InGa2N3 (space group P3m1), +1% biaxial strain parallel to (0001) by PBEsol -> hole effective mass m_h* harmonically averaged over directions 0.290 mₑ, strain-induced change in total energy 2.511 meV/atom, avg. in-plane stress (+ = tension) 3.198 GPa
CoMn (space group R-3m), under +2.4% shear between [11-20] and [0001] by LDA (VWN) (remark: doubtful) -> magnetic moment per atom 0.0 μB/atom
NaCuH2O2 (space group Pccm) by PBE -> D_calc 3.401 g/cm^3, average nearest-neighbor distance 1.419 Å, unit-cell parameter a 3.229 Å, lattice constant b 5.818 Å, lattice parameter c 6.266 Å, mean radius of the first coordination shell around the oxygen site 0.986 Å
ZrCrN2 (space group P-6m2), same cell size and shape as ZrWN2 by PBEsol -> magnetic moment per atom 0.7 μB/atom
SrAgSF (space group P4/nmm), -3.6% uniaxial strain along [001], other dimensions held by PET-OMAD-S (machine-learned potential) -> strain-induced change in total energy 5.926 meV/atom, σ_uniaxial (tensile > 0) -2.987 GPa
Mg3HgF8 (space group Pmmm) by PBE (remark: doubtful) -> hole effective mass m_h* harmonically averaged over directions 1.651 mₑ
Na2In2S3 (space group C2/m), +0.8% biaxial strain parallel to (010) by PBE -> strain-induced change in total energy 0.471 meV/atom, avg. in-plane stress (+ = tension) 0.471 GPa
MgZnO2 (space group Pm), -2.25% biaxial strain in the (001) plane by LDA -> electron effective mass 0.27 mₑ
ZrSnS2Se2, sheet by r2SCAN -> average nearest-neighbor distance 2.617 Å, thickness d from the bottommost to the topmost atom 3.196 Å, unit-cell parameter a 3.740 Å, lattice constant b 6.604 Å, average nearest-neighbor distance at the 6-coordinate Zr site 2.633 Å
Sc2AlGaO6 (space group R3) by r2SCAN (remark: doubtful: it includes the strain energy of another functional's geometry) -> enthalpy of formation -3.3 eV/atom
Ga4TeSe3 (space group P3m1) by GW (G0W0 from PBE) -> calculated minimum direct energy gap 1.199 eV
Cd5S3Se2 (space group R3m), +1% biaxial strain in the (0001) plane by r2SCAN -> V/N 27 A^3/atom